Calculated properties

B2 RuV, vanadium-site Sc, sublattice concentration 1/16 by WC (remark: doubtful: it includes the strain energy of another functional's geometry) => substitution energy -0.9 eV
A15 V3Au in Pm-3n, Y substituting for Au, 1 in 8 by r2SCAN+D3(BJ) => substitution energy 3.1 eV